Simulation summary

Compound  Case  Theory  Remark  Result
loss of Cl⁻ from WH2Cl2 on gas-phase electron attachment to leave neutral WH2Cl  -  r²SCAN-D4//ωB97X-D3(BJ)  not checked against measurements  thermochemical threshold Eth(0 K) 0.99 eV
bare W(110)  reaction [C4H3N]H* + MoCl5 → [C4H3N]MoCl4* + HCl at a full inhibitor layer of pyrrole (bound by pyrrole → C4H4N* + ½ H2; 4.7 per nm²), 1.48 nm² cell, gas at 10 Pa  transition-state theory on optB88-vdW//r²SCAN+rVV10  not checked against measurements; each molecule is taken to wait as the bound ion; from a constrained structure, not a true saddle; with estimated vibrations  decadic logarithm of the reverse reaction rate constant, k in s⁻¹, at 400 °C 9.3; log10 of the reaction probability per surface collision at 400 °C -1.3
SiON wet-etch step in which HF and H3O⁺ jointly cleave the Si-O bond of the model cluster Si(NH2)3-OSiH3 in water  3 further explicit waters, etchant at 1 mol/L, its parts already together, associative path  ωB97M-V/SMD//B3LYP-D4  this method missed its lab check; probably overstates the barrier, as another protonated group would leave first  overall free-energy barrier ΔG‡ (25 °C, largest climb from the reactants or any earlier minimum, even an off-pathway one) 98.0 kJ/mol; decadic logarithm of the Eyring–Polanyi rate per bond in s⁻¹ at 25 °C with the pre-formed etchant complex at 1 mol dm⁻³ -4.4
unpassivated silicon (100) in the p(2×2) tilted-dimer structure  B atom (bonded to 3 Cl, and to Si of the surface) of intact adsorbed BCl3, coverage 0.85 per nm²  r²SCAN ΔSCF on r²SCAN+rVV10 geometries  its lab check passed, but had no case like this; at best metastable, as a reacted form is lower  B 1s core-level binding energy (CLBE, from the surface's pre-adsorption vacuum level, aligned to one measured peak) 195.53 eV